Computed values

crystal  space group  case  theory  remark  result
monoclinic ZrO2  P21/c  Co on Zr's site, charge -1, spin 2, about C1 symmetry, nucleus: Zr with 7 O at 2.05 to 2.29 Å, 3.82 Å from the atom with the most spin  hybrid DFT (HSE06)  not checked against measurements  ⁹¹Zr quadrupole coupling constant CQ -26.4 MHz; η_EFG 0.49
ordered Hf0.5Zr0.5O2  Pc  complex of Hf-site Al and Hf-site Ti, polar orthorhombic phase, Hf and Zr in alternate (001) planes, charge -2, spin 1/2, about C1 symmetry, nucleus: Zr with 7 O at 2.05 to 2.24 Å, 3.39 Å from the atom with the most spin  r2SCAN on HSE06 geometries  not checked against measurements  ⁹¹Zr quadrupole coupling constant CQ 15.3 MHz
ZrSiO4  I41/amd  F on O's site next to a vacancy of Zr, charge 0, spin 1/2, about C1 symmetry, nucleus: Zr with 8 O at 2.13 to 2.28 Å, 4.16 Å from the atom with the most spin  PBEsol on HSE06 geometries  this charge is never the stable one  ⁹¹Zr quadrupole coupling constant CQ -15.1 MHz; spin-up minus spin-down electron count in the atom's Voronoi cell 0.000 electrons
polar orthorhombic hafnium(IV) oxide  Pca21  complex of O-site C and Hf-site Zr, charge -1, spin 1/2, on the O site with 4 Hf at a mean 2.18 Å, about C1 symmetry, nucleus: Zr with 6 O at 2.05 to 2.29 Å and 1 C at 2.19 Å, part of the defect, 2.19 Å from the atom with the most spin  hybrid DFT (HSE06)  this charge is never the stable one; the electron may be partly the host's own  ⁹¹Zr quadrupole coupling constant CQ -19.5 MHz; η_EFG 0.59; spin-up minus spin-down electron count in the atom's Voronoi cell 0.069 electrons; site-projected net spin of s character (PAW sphere) 0.010 electrons; integrated p spin density inside the atomic PAW sphere 0.004 electrons; d-orbital spin population in the atom's PAW sphere 0.048 electrons
2H-aluminium nitride  -  complex of Al-site Zr and an Al vacancy, charge 0, spin 1, about Cs symmetry, nucleus: Zr with 5 N at 1.95 to 2.57 Å, part of the defect, 4.27 Å from the atom with the most spin  hybrid DFT (HSE06)  the sign means little, as η is near 1  ⁹¹Zr quadrupole coupling constant CQ -37.9 MHz; η_EFG 0.97
α-quartz silicon(IV) oxide  P3221  complex of Si-site B and Si-site Zr, charge 0, spin 1/2, about C1 symmetry, nucleus: Zr with 5 O at 1.91 to 2.84 Å, part of the defect, 2.06 Å from the atom with the most spin  DD-PBE0 on HSE06 geometries  -  ⁹¹Zr quadrupole coupling constant CQ 34.2 MHz; spin-up minus spin-down electron count in the atom's Voronoi cell 0.001 electrons